DFT results

According to MACE-MPA-0 (machine-learned potential), the (001) face of ordered Ta0.6Nb0.4 in No. 12 (thickness t = 15.4 Å) has a surface energy of 2.25 J/m².
At the PBEsol level, a neutral B interstitial in L12 Fe3Ni in Pm-3m (32-atom cell) shows a largest shift of a host atom of 0.182 Å.
At the PBEsol level, the (010) face of PbSnS2 in No. 38 (thickness t = 4.1 Å) shows an electron affinity of 3.64 eV.
At the BLYP level, the (100) face of ordered TiGe0.5Si1.5 in No. 5 (thickness t = 8.4 Å) (remark: doubtful: it includes the strain energy of another functional's geometry) shows a surface energy of 1.12 J/m².
According to PBE+D3(BJ), ScNbP2Br2 in No. 6 has a volume of 22.7 Å³ per atom.
According to r2SCAN, the (111) surface of CuAl3 in Pm-3m (6.7 Å film) (remark: doubtful) has a density of states within about 0.2 eV of the Fermi level of 0.374 states/eV per atom.
According to PBE, the (100) face of BaClBr in No. 129 (thickness t = 12.3 Å) has a calculated smallest direct gap of 4.755 eV.
According to PET-OMat-S (machine-learned potential), a neutral Nb vacancy defect (Vac(Nb)) (site 2 of 3) in Hf2Nb3WN6 in No. 156 (48-atom supercell, elemental reference states) has a formation energy of 0.77 eV.
According to r2SCAN+rVV10, Al2SbBi in No. 99 has a density of states within about 0.4 eV of the Fermi level of 0.175 states/eV per atom.
According to PET-OMat-S (machine-learned potential), a substitutional Zn impurity at the Si site (Zn(Si)) in dizirconium silicide (Zr2Si) in No. 140 (on 1 of 8 sublattice sites) has a substitution energy of 1.93 eV.
According to PBE+D3(BJ), As substituting for S in SbSBr in Pnma (1 in 8) has a lattice constant a of 8.249 Å, a lattice constant b of 3.930 Å, a lattice constant c of 9.703 Å, a mean distance from the doped site to its 3 nearest neighbours of 2.728 Å and a change in volume per atom of 0.610 %.
At the PBEsol level, the (100) face of Ga2AlP3 in No. 119 (thickness t = 7.7 Å) shows a mean distance to the nearest neighbour of 2.332 Å, a distance between the film's outermost nuclei of 6.242 Å and a shortest distance between two atoms of 2.317 Å.
According to r2SCAN, GeCSi10 in No. 8 (remark: doubtful: it includes the strain energy of another functional's geometry) has an energy of mixing from GeSi5 and CSi5 in the C2/m structure of -2.146 meV/atom.
According to PBEsol, a sheet of Sn2Pt2S3Se5 has a calculated band gap of 1.39 eV.
According to r2SCAN, the (100) face of TiRuO4 in No. 113 (thickness t = 4.6 Å) has a mean distance to the nearest neighbour of 1.834 Å, a distance between the film's outermost nuclei of 4.335 Å and a shortest distance between two atoms of 1.793 Å.
According to r2SCAN, TaMoCN in No. 187 has a density of states within about 0.4 eV of the Fermi level of 0.412 states/eV per atom.
At the SCAN level, the (001) face of rock-salt lithium bromide in No. 225 (thickness t = 16.2 Å) shows an electron affinity of 1.07 eV.
According to PBE, a substitutional Ni impurity at the Co site (Ni(Co)) (site 1 of 2) in ordered W0.5Mo0.5Co3 in No. 187 (with 8.33% nickel) has a density of states within about 0.4 eV of the Fermi level of 0.919 states/eV per atom, a spin polarisation near the Fermi level of -5.89 %, a net spin moment of the cell of 2.781 μB and a largest spin moment on one atom of 0.371 μB.
According to PBE, lithium scandium tetrafluoride (LiScF4) in No. 12 has a volume of 11.5 Å³ per atom.
At the PBEsol level, the (010) face of tin monosulfide (SnS) in No. 62 (thickness t = 8.0 Å) shows a surface energy of 0.42 J/m².
At the PBE level, the (11-20) surface of InGaPSb in R3m (6.4 Å film) shows an ionization energy of 4.88 eV.
At the revPBE+D3(BJ) level, a neutral Te vacancy defect (Vac(Te)) (site 3 of 3) in a sheet of ordered GaTe0.5Se0.5 (36-atom simulation cell) (remark: doubtful) shows an electron affinity of 4.01 eV.
At the PBEsol level, the (100) face of FeB-type hafnium monosilicide in No. 62 (thickness t = 10.2 Å) shows a mean distance to the nearest neighbour of 2.540 Å, a distance between the film's outermost nuclei of 8.629 Å and a shortest distance between two atoms of 2.420 Å.
At the LDA level, a substitutional Cu impurity at the Mn site (Cu(Mn)) in manganese sulfide (MnS) in No. 166 (on 1 of 14 sublattice sites) shows a calculated gap between filled and empty levels of 0.000 eV.